Computed values

Si(100)-(2×1) surface with every surface dimer terminated by one H per atom, etch step (*Si)2(*SiH)SiH + H2(g) → (*Si)2SiH2 + *SiH2 (H2 breaking the Si-Si dimer bond), simulation cell with a 1.18 nm² cross-section parallel to the surface | r2SCAN+rVV10 | length of the new Si-H bond in the product (shorter of two) 1.49 Å | length of the new Si-H bond in the product (longer of two) 1.49 Å